Simulation summary

[r2SCAN with spin–orbit coupling] Zr2CoCu in Fm-3m, #225: m_orb(Zr) for M ∥ a = -0.009 μB, m_orb(Co) for M ∥ a = 0.058 μB, m_orb(Cu) for M ∥ a = 0.006 μB
[r2SCAN shifted to the HSE06 gap] BaBi2Ta2O9 in I4/mmm: refractive index perpendicular to the c axis at 589 nm = 2.35, c-axis refractive index at 589 nm = 2.30
[r2SCAN+rVV10] BaYAgSeS2 in Cmcm, #63: electron effective mass along a = 0.44 m_e, electron effective mass along [001] = 1.2 m_e, b-axis electron effective mass = 1.4 m_e
[DFT-r2SCAN] Sr2Ir2Cu in Immm, #71: mean atoms-in-molecules (AIM) basin volume for Sr = 18.9 Å3, mean atoms-in-molecules (AIM) basin volume for Ir = 27.5 Å3, mean atoms-in-molecules (AIM) basin volume for Cu = 18.8 Å3
[DFT-r2SCAN] AgInSn in Ima2: worst-axis ρ_0λ = 11.8 ×10⁻¹⁶ Ω m²
[DFT-r2SCAN] SrNbNiAs2 in I-4m2, #119: mean atoms-in-molecules (AIM) basin volume for Sr = 19.6 Å3, mean atoms-in-molecules (AIM) basin volume for Nb = 15.6 Å3, mean atoms-in-molecules (AIM) basin volume for Ni = 15.0 Å3, mean atoms-in-molecules (AIM) basin volume for As = 27.0 Å3
[r2SCAN shifted to the HSE06 gap] CsLaTiO4 in P2_1/m, #11: refractive index for 589 nm light polarised parallel to the b-axis = 1.79, refractive index (589 nm, nearly ⊥ ab plane) = 1.81, refractive index at 589 nm in a direction 5° from the a axis = 1.90
[DFT-r2SCAN] Y3PtGa5 in P-62m, #189: ε′(633 nm) = 15, imaginary relative permittivity (2nk) at 633 nm = 31
[DFT-r2SCAN] SrPd2Al in R-3m, #166: CIE L* = 77, colour parameter a* = 6, CIELAB b* = 6, CIELAB chroma = 9
[DFT-r2SCAN] Y6CoZn5 in Immm, #71: local magnetic moment on Co = -1.61 μB
[r2SCAN+rVV10] CsRbPdI4 in Pmmm: computed lowest direct bandgap including spin-orbit interaction = 1.13 eV
[DFT-r2SCAN] TaNb2Rh in P4_2/mmc, #131: mean atoms-in-molecules (AIM) charge on Ta = 0.54 e, mean atoms-in-molecules (AIM) charge on Nb = 0.64 e, mean atoms-in-molecules (AIM) charge on Rh = -1.82 e
[DFT-r2SCAN] LaScFe2Ge2C in Cm, #8: density of states at the Fermi level = 0.24 per eV per atom
[DFT-HSE06] AgTaF6 in P-31c, #163: computed bandgap energy = 5.4 eV
[DFT-r2SCAN] LaCoCuSi2 in I-4m2, #119: spontaneous magnetization = 0.23 T, spin polarisation at the Fermi level = -5 %
[DFT-r2SCAN] SrFePu2N4 in Cmcm, #63: net magnetization = 0.0 μB/atom